transition-state theory on rev-vdW-DF2//r2SCAN+rVV10 run on OH-terminated amorphous SiO₂ (4.1 OH nm⁻²), tricarbonyl(cycloheptatriene)molybdenum adsorbed on a full inhibitor layer of (dimethylamino)trimethylsilane (bound by SiMe3(NMe2) + H* → SiC3H9* + C2H7N; 2.8 per nm²), less one molecule per cell,, 1.45 nm² cell, gas at 10 Pa (remark: not checked against measurements; one patch of a glass that a learned potential made; the slab has a lower form; with estimated vibrations) finished: log10 θ_mol,eq (fractional, non-reactive) at 250 °C = -8.2
transition-state theory on rev-vdW-DF2//r2SCAN+rVV10 run on amorphous Si3N4 with 4.3 NH2 and 4.3 NH per nm², MoOF4 adsorbed, 1.16 nm² cell, gas at 10 Pa (remark: not checked against measurements; an electron probably moves on adsorption; one patch of a glass that a learned potential made; the slab has a lower form) finished: log10 θ_mol,eq (fractional, non-reactive) at 250 °C = -1.1
transition-state theory on optB88-vdW//r2SCAN+rVV10 run on W(110) (clean surface), tricarbonyl(trimethylenemethane)ruthenium adsorbed on a full inhibitor layer of butylphosphonic acid (bound by BuPO3H2 → PC4H10O3* + ½ H2; 5.4 per nm²), 1.48 nm² cell, gas at 10 Pa (remark: not checked against measurements; with estimated vibrations) finished: log10 θ_mol,eq (fractional, non-reactive) at 250 °C = -8.7
transition-state theory on rev-vdW-DF2//r2SCAN+rVV10 run on bare Ru(0001), HfCl4 adsorbed on a full inhibitor layer of thiophene (bound by thiophene → C4H4S*; 2.5 per nm²), less one molecule per cell,, 1.57 nm² cell, gas at 10 Pa (remark: not checked against measurements; with estimated vibrations) finished: log10 θ_mol,eq (fractional, non-reactive) at 250 °C = -0.5